First-principles data

When gamma-TaNO is calculated with r2SCAN meta-GGA, the shortest distance from Ta to its first shell of neighbours is 1.910 Å and the longest distance from Ta to its first shell of neighbours is 2.338 Å.
We ran DFT (PBEsol) on monoclinic Li3TaO4 (C2/m) and found that its shortest distance from Ta to its first shell of neighbours is 1.943 Å and its longest distance from Ta to its first shell of neighbours is 2.025 Å.
When monoclinic Sr2TaNbF14 (Pm) is calculated with r2SCAN meta-GGA, the shortest distance from Ta to its first shell of neighbours is 1.915 Å and the longest distance from Ta to its first shell of neighbours is 2.011 Å.
We ran r2SCAN meta-GGA on monoclinic LaYTa2O8 (P2) and found that its shortest distance from Ta to its first shell of neighbours is 1.864 Å and its longest distance from Ta to its first shell of neighbours is 2.228 Å.
When TaMo5 (P2/m) is calculated with r2SCAN meta-GGA, the shortest distance from Ta to its first shell of neighbours is 2.757 Å and the longest distance from Ta to its first shell of neighbours is 2.760 Å.